formula, case, functional, intrinsic atomic orbital charge on Al [e], mean intrinsic atomic orbital charge per catecholate ligand [e]
aqueous [Al(C6H4O2)3]³⁻, "octahedral, singlet, ligand bound by 6 phenolic O; ligand, in any protonation state: catecholate", ωB97M-V/SMD//B3LYP-D4 with no outer waters, 1.34, -1.45